vdW-DF2 run on H2Se adsorbed on the clean Mo(110) surface, molecular adsorption, coverage 0.89 nm⁻² (remark: at best metastable, as a reacted form is lower in r2SCAN+rVV10) finished: shortest Se(adsorbate)-Mo(surface) bond length = 2.75 Å